| Formula | System | Method | Remark | Core-level C 1s binding-energy shift (relative to C bonded to 2 H and 2 C in gaseous APTES) [eV] |
|---|---|---|---|---|
| silanol-terminated SiO2 (α-cristobalite, (101) face) with 4.9 single ≡Si–OH sites per nm² | C atom (in a molecule with no bond to the surface; bonded to 2 H and 2 C) of intact adsorbed (3-aminopropyl)triethoxysilane, areal coverage of 0.61 per square nanometer | PBEsol ΔSCF on r²SCAN+rVV10 geometries | not checked against measurements | 0.41 |